Ni6ZnCdO14 (R3) by HSE => ΔE_mix vs. R-3 Ni3ZnO7 and R-3 Ni3CdO7 13.34 meV/atom